PBEsol+D3(BJ) predicts that a sheet of tetradymite-type Sb2SeTe2 (3 monolayers) has a conduction band minimum below the vacuum level of 4.51 eV.